DFT results

compound; space group; case; theory; result
Fe₇Mn; Pmmm; -; DFT (r2SCAN); "largest atomic moment 3.39 μB; magnetisation 2.68 T; size of the spin polarisation at Fermi level 64 %; lead of parallel spins over the best other order 9 meV per magnetic atom"
D03 WTa₃; Fm3̄m; -; DFT (r2SCAN); "width of the hyperbolic range of photon energy 0.00 eV; chroma C* 1; lightness L* 73; redness a* 0.00; yellowness b* -1; least plasma energy over polarisations 8.36 eV"
hexagonal InN(112̄0); -; -; DFT (r2SCAN); surface energy 1.53 J/m²
ordered YTe₀.₂Se₀.₈; C2/m; wavelength: 633, thickness: 10; r2SCAN+rVV10, from the optical spectrum; plasma energy of the free electrons 4.46 eV